Simulation summary

When cubic titanium nitride (Fm-3m, #225) (under uniaxial tension along [221], all other stress components relaxed) is calculated with r2SCAN (remark: past the first instability in r2SCAN), the bond distance r_Ti–N (bond with the largest elongation, ε_tensile = 30%) is 2.422 angstrom, the bond distance r_Ti–N (bond with the largest elongation, ε_tensile = 32.5%) is 2.455 angstrom, the bond distance r_Ti–N (bond with the largest elongation, ε_tensile = 35%) is 2.489 angstrom and the bond distance r_Ti–N (bond with the largest elongation, ε_tensile = 37.5%) is 2.523 angstrom.